{"compound": "SO₂ adsorbed on clean cubic TaN(100) (distorted)", "system": "molecular adsorption, coverage 0.65 nm⁻²", "method": "rev-vdW-DF2", "remark": "distant slab atoms move, so it may depend on the cell's size; the thin slab distorts; the surface is metastable, as it has a lower form", "closest bonding distance of adsorbate O to surface Ta [angstrom]": 2.11}
{"compound": "H2O adsorbed on bare Ta(110)", "system": "coverage 0.81 per nm², intact", "method": "vdW-DF2", "remark": "at best metastable, as a reacted form is lower in r2SCAN+rVV10", "closest bonding distance of adsorbate O to surface Ta [angstrom]": 2.56}